crystal & system & method & remark & result \\
\hline
Pca2_1 Hf0.5Zr0.5O2 (011) slab in vacuum (4 cation layers) & polar c axis, alternating Hf/Zr planes, 1 × (F⁻ added to the positive face, O → F on the negative face) per 37 Å² surface cell & HSE06 on r2SCAN+rVV10 geometries & not checked against measurements & surface energy per unit area (mean of both faces, relative to the crystal and free HF and H2O at 0 K) 0.77 J/m²; ΔE vs. bulk m-phase (P21/c) and free HF and H2O at 0 K 514.1 meV per cation; E_rel of the parent crystal (reference: bulk monoclinic P21/c) 66.5 meV per cation; E(modified film + released H2O) − E(bare film + consumed HF), per pair of charges added to the faces -4.107 eV; E_vac at the face with positive polarisation charge referenced to E_vac at the face with negative polarisation charge 1.99 eV; ionisation potential shift relative to the clean slab (measured from the bulk valence band maximum, averaged over the two faces) 1.16 eV \\
a free-standing (111) film of 5 cation layers cut from polar orthorhombic (Pca21) HfO2 & polar axis c, with 1 H2O taken up on each face and 1 × (H⁺ taken off on the positive face and H⁺ added on the negative face) per 45 Å² cell & LDA on r2SCAN+rVV10 geometries & not checked against measurements & surface energy per unit area (mean of both faces, relative to the crystal and free H2O at 0 K) 0.85 J/m²; relative energy (references: bulk monoclinic P21/c and free H2O, 0 K) 286.9 meV per cation; E_rel of the parent crystal (reference: bulk monoclinic P21/c) 48.6 meV per cation; reaction energy per cell of the bare film taking up H2O (negative when exothermic) -4.591 eV \\
Pca2_1 ZrO2 (011) slab in vacuum (8 cation layers) & spontaneous polarization along c, positive termination gains 1 F⁻ and negative termination gains 1 H⁺, both per 38 Å² & r2SCAN on r2SCAN+rVV10 geometries & not checked against measurements & surface energy per unit area (mean of both faces, relative to the crystal and free HF at 0 K) 1.00 J/m²; relative energy (references: bulk monoclinic P21/c and free HF, 0 K) 343.9 meV per cation; E_rel of the parent crystal (reference: bulk monoclinic P21/c) 50.0 meV per cation \\